Calculated properties

[r2SCAN on HSE06 geometries] hexagonal gallium nitride, vacancy-vacancy pair (VN–VGa), charge +2, spin 1, about Cs symmetry, nucleus: Ga with 4 N at 1.93 to 1.94 Å, 1.93 Å from the atom with the most spin, mean of 2 alike (remark: the isotropic part lacks core polarization; in a test radical the isotropic part was over 25% off the all-electron value): A_iso(⁶⁹Ga) = -50.7 MHz, dipolar hyperfine coupling T(⁶⁹Ga) (A∥ = A_iso + 2T) = 2.04 MHz